Calculated properties

* InGaZnO4 (P2/m), vanadium (V, which isn't a vacancy) on Ga's site, with its cations ordered, in its lowest form at each charge: r²SCAN (remark: not checked against measurements) relaxation volume (charge 0) 1.8 Å³
* CaF2-type CoSi$_2$, complex of a vacant silicon site and boron incorporated on the silicon sublattice, at the global minimum of its migration energy profile: r²SCAN (remark: a rival form or path lies close; not checked against measurements) relaxation volume -12.5 Å³
* alpha-quartz GeO$_2$ (P3$_1$21, trigonal), complex of a hydrogen interstitial and a vacant oxygen site, most stable configuration of each charge state: DD-r2SCAN (remark: not checked against measurements) relaxation volume (charge -1, Fermi level at the valence band top) -12.1 Å³, relaxation volume (charge -1, Fermi level at the conduction band bottom) -19.7 Å³, slope of the formation energy with tensile biaxial strain in the (001) plane (charge -1, Fermi level at the valence band top) 25 meV/%, slope of the formation energy with tensile strain under uniaxial stress along [100] (charge -1, Fermi level at the valence band top, minimum over orientations) -1 meV/%, slope of the formation energy with tensile strain under uniaxial stress along [100] (charge -1, Fermi level at the valence band top, maximum over orientations) 15 meV/%
* C (Fd-3m), N on C's site next to N on C's site, in its lowest form at each charge: HSE06 relaxation volume (charge +1, Fermi level at the valence band top) 0.9 Å³, relaxation volume (charge +1, Fermi level at the conduction band bottom) 1.7 Å³, slope of the formation energy with tensile biaxial strain in the (001) plane (charge +1, Fermi level at the valence band top) -45 meV/%, slope of the formation energy with tensile strain under uniaxial stress along [110] (charge +1, Fermi level at the valence band top, minimum over orientations) -106 meV/%, slope of the formation energy with tensile strain under uniaxial stress along [110] (charge +1, Fermi level at the valence band top, maximum over orientations) 62 meV/%
* rock-salt ZrN, germanium incorporated on the zirconium sublattice: RPBE (remark: not checked against measurements) relaxation volume 1.9 Å³, slope of the formation energy with tensile biaxial strain in the (001) plane -45 meV/%, slope of the formation energy with tensile strain under uniaxial stress along [100] -18 meV/%
* Rh, manganese at a substitutional site: GGA-PBEsol (remark: this method missed its lab check) relaxation volume -1.4 Å³, slope of the formation energy with tensile biaxial strain in the (111) plane 39 meV/%, slope of the formation energy with tensile strain under uniaxial stress along [100] 10 meV/%
* wurtzite AlN (P63mc), Sr on Al's site, in its lowest form at each charge: r²SCAN (remark: not checked against measurements) relaxation volume (charge +1, Fermi level at the valence band top) 16.5 Å³, relaxation volume (charge +1, Fermi level at the conduction band bottom) 23.2 Å³, slope of the formation energy with tensile biaxial strain in the (001) plane (charge +1, Fermi level at the valence band top) -243 meV/%, slope of the formation energy with tensile strain under uniaxial stress along [100] (charge +1, Fermi level at the valence band top, minimum over orientations) -87 meV/%, slope of the formation energy with tensile strain under uniaxial stress along [100] (charge +1, Fermi level at the valence band top, maximum over orientations) -86 meV/%
* hexagonal La2O3 (P-3m1), Sc on La's site, in its lowest form at each charge: DD-r2SCAN (remark: not checked against measurements) relaxation volume (charge -1, Fermi level at the valence band top) -3.7 Å³, relaxation volume (charge -1, Fermi level at the conduction band bottom) -4.2 Å³
* β-Si3N4 (P63/m), vacancy of N, in its lowest form at each charge: DD-r2SCAN (remark: not checked against measurements) relaxation volume (charge +1, Fermi level at the valence band top) -2.7 Å³, relaxation volume (charge +1, Fermi level at the conduction band bottom) -0.5 Å³, slope of the formation energy with tensile biaxial strain in the (001) plane (charge +1, Fermi level at the valence band top) 85 meV/%, slope of the formation energy with tensile strain under uniaxial stress along [100] (charge +1, Fermi level at the valence band top) 24 meV/%
* 4H-SiC (P6$_3$mc, hexagonal), lanthanum interstitial, at the global minimum of its migration energy profile: GGA-PBEsol (remark: not checked against measurements) relaxation volume (charge +3, Fermi level at the valence band top) 25.8 Å³, relaxation volume (charge +3, Fermi level at the conduction band bottom) 26.3 Å³
* Mo, tin at a substitutional site: GGA-PBEsol (remark: this method missed its lab check) relaxation volume 3.8 Å³, slope of the formation energy with tensile biaxial strain in the (110) plane -72 meV/%, slope of the formation energy with tensile strain under uniaxial stress along [100] -32 meV/%
* Si, osmium interstitial, most stable configuration of each charge state: r²SCAN relaxation volume (charge +1, Fermi level at the valence band top) 1.7 Å³, relaxation volume (charge +1, Fermi level at the conduction band bottom) -1.2 Å³, slope of the formation energy with tensile biaxial strain in the (001) plane (charge +1, Fermi level at the valence band top, minimum over orientations) -27 meV/%, slope of the formation energy with tensile biaxial strain in the (001) plane (charge +1, Fermi level at the valence band top, maximum over orientations) 15 meV/%, slope of the formation energy with tensile strain under uniaxial stress along [110] (charge +1, Fermi level at the valence band top, minimum over orientations) -13 meV/%, slope of the formation energy with tensile strain under uniaxial stress along [110] (charge +1, Fermi level at the valence band top, maximum over orientations) 7 meV/%
* HfO$_2$ (Pca2$_1$, orthorhombic), tin interstitial, at the global minimum of its migration energy profile: r²SCAN (remark: depends on the cell's size; not checked against measurements) relaxation volume (charge +4, Fermi level at the valence band top) 30.6 Å³, relaxation volume (charge +4, Fermi level at the conduction band bottom) 37.7 Å³
* Ru, niobium at a substitutional site: RPBE (remark: the same calculation in PBEsol missed its lab check) relaxation volume 4.0 Å³, slope of the formation energy with tensile biaxial strain in the (001) plane -93 meV/%, slope of the formation energy with tensile strain under uniaxial stress along [100] -35 meV/%
* zinc-blende Si$_{0.5}$Ge$_{0.5}$, phosphorus incorporated on the germanium sublattice, ordered alloy, lowest-energy configuration for each charge state: DD-r2SCAN (remark: not checked against measurements) relaxation volume (charge +1, Fermi level at the valence band top) -4.9 Å³, relaxation volume (charge +1, Fermi level at the conduction band bottom) -7.6 Å³, slope of the formation energy with tensile biaxial strain in the (001) plane (charge +1, Fermi level at the valence band top) 35 meV/%, slope of the formation energy with tensile strain under uniaxial stress along [110] (charge +1, Fermi level at the valence band top) 17 meV/%
* wurtzite GaN (P63mc), Hg on Ga's site, in its lowest form at each charge: HSE06 (remark: not checked against measurements) relaxation volume (charge +1, Fermi level at the valence band top) 10.6 Å³, relaxation volume (charge +1, Fermi level at the conduction band bottom) 16.7 Å³, slope of the formation energy with tensile biaxial strain in the (001) plane (charge +1, Fermi level at the valence band top) -252 meV/%, slope of the formation energy with tensile strain under uniaxial stress along [100] (charge +1, Fermi level at the valence band top, minimum over orientations) -133 meV/%, slope of the formation energy with tensile strain under uniaxial stress along [100] (charge +1, Fermi level at the valence band top, maximum over orientations) -62 meV/%